Simulation summary

[HSE] ZrO2:Al,Gd (P21/c monoclinic), Al on 6.25% and Gd on 6.25% of cation sites, compensating vacancies on 3.12% of O sites, stress-free, one quasi-random Zr28Al2Gd2O62 cell (remark: not checked against measurements; 4f levels left out): calculated bandgap energy (counting any defect levels) = 5.14 eV
[a mean-field microkinetic model on optB88-vdW//rev-vdW-DF2 (worse than guessing on published processes)] two-step thermal ALD of IrSi on the Si termination of IrSi(011) (axis convention b < a < c) with the IrCl(CO)3 half-cycle followed by the SiH3Cl half-cycle, doses: 10 Pa for 2 s then 100 Pa for 10 s, with 5 s purges (remark: this model missed its lab check; growth from the precursor alone may be false; the model has no sink for the precursor's carbon, so any that stays limits growth; no sign that the precursor is stable; some by-products' volatility is assumed; a dose's limit may be the assumed depth at some temperatures): T_max of the ALD window (temperature scan from 50 to 400 °C) = 225 °C
[rev-vdW-DF2] alpha-cristobalite SiO2 (101) surface carrying 4.9 × 10¹⁴ single silanols/cm², band of the Si-O stretch of OH bonded to Si (mixed with the motion of the slab's own bonds; the lower in wavenumber of 2 such; one mode per cell) at the reacting site after the step O-H* + Hf(MeCp)2Me(OMe) → O-Hf(MeCp)2(OMe)* + CH4, 1.6 nm² cell (remark: such values missed their lab check in r2SCAN+rVV10; the product may have lower forms): harmonic frequency ω = 909 cm⁻¹
[ωB97M-V//ωB97X-D3(BJ)] gas-phase dissociation SnCl(NMe2)2⁻ → Sn(NMe2)2 + Cl⁻ (remark: not checked against measurements): energy of dissociation at 0 K = 1.46 eV
[RPBE ΔSCF on r2SCAN+rVV10 geometries] bare RuAl(110), surface Al atom (bonded to 6 Ru and 4 Al, and to Ta of the adsorbate; level with the adsorbate-free surface's top heavy atom; one of 2 alike) beside reacted TaCl5 (split into Cl4Ta (on Al and Ru) and Cl (on Al and Ru)), coverage 1.00 per nm² (remark: its lab check passed, but had no case like this; other products may be lower): Al 2p3/2 CLS relative to the substrate component = 0.29 eV
[transition-state theory on ωB97M(2)//PBE0-D3(BJ)] the gas-phase reaction TaI5 + H2 → TaHI4 + HI (remark: not checked against measurements; the saddle lies below the separated products): decadic logarithm of the rate per molecule (s⁻¹) at T = 200 °C with 100 Pa of the co-reactant = -6.9, decadic logarithm of the rate per molecule (s⁻¹) at T = 300 °C with 100 Pa of the co-reactant = -5.1, decadic logarithm of the rate per molecule (s⁻¹) at T = 400 °C with 100 Pa of the co-reactant = -3.8
[scalar-relativistic r2SCAN] isolated neutral Zn–As atom pair, lowest electronic state found, positive if the As end is positive: dipole at 1.2 Å internuclear separation = -0.64 D, dipole at 1.3 Å internuclear separation = -1.07 D, dipole at 1.4 Å internuclear separation = -1.46 D, dipole at 1.5 Å internuclear separation = -1.80 D, dipole at 1.6 Å internuclear separation = -2.11 D, dipole at 1.8 Å internuclear separation = -2.61 D
[RPBE//rev-vdW-DF2] the reaction Ru(tmm)(CO)3(g) + 20/3 [Al(CH3)2Cl]2(g) + 4/3 H2(g) → RuAl2(s) + 14/3 AlH(CH3)2(g) + 20/3 Al(CH3)Cl2(g) + 2 C2H2(g) + 3 CO(g) + 32/3 CH3(g), tmm: trimethylenemethane (remark: this method missed its lab check, putting depositions too far uphill): ΔE_rxn (electronic) = 31.55 eV, free energy of reaction, ΔG_r, at 200 °C and a partial pressure of 1 bar for each gas = 15.74 eV, free energy of reaction, ΔG_r, at 300 °C and a partial pressure of 1 bar for each gas = 12.88 eV, free energy of reaction, ΔG_r, at 400 °C and a partial pressure of 1 bar for each gas = 10.05 eV
[ωB97M-V//ωB97X-D3(BJ)] the gas-phase dissociative ionization e⁻ + MgH(OiPr) → Mg(OiPr)⁺ (rearranged) + H + 2 e⁻ (remark: not checked against measurements): thermodynamic threshold energy at 0 K = 10.09 eV
[r²SCAN] interstitial B at the Σ5 (210)[001] symmetric tilt grain boundary in L12 Al3Sc, most stable interstitial site, one solute atom per 1.12 nm² (remark: not checked against measurements): solute segregation energy from a bulk interstitial position in Al3Sc (negative for binding) = -0.89 eV
[r2SCAN+rVV10] short-circuited metal-insulator-metal stack (metal: Cr(111), insulator: wurtzite Al0.75Sc0.25N(0001)), 8 cation planes thick, ordered alloy with zigzag chains of the rarer cation, bcc Cr strained to fit the film, abrupt single-domain model (remark: not checked against measurements; the electrode is strained by up to 7.1%; an electrode reconstructed; sensitive to spin): internal electric field along the film normal (positive along the polarization) = 0.4 MV/cm
[LAK ΔSCF on r2SCAN geometries] amorphous SiO2 between TaN(001) electrodes with 4.0 more O per nm², mean line of the regular Ta atoms inside the electrode in a stack (remark: one small model of the interface): Fermi-referenced Ta 4f binding energy of the solid minus the vacuum-referenced value for TaF5 gas = -11.73 eV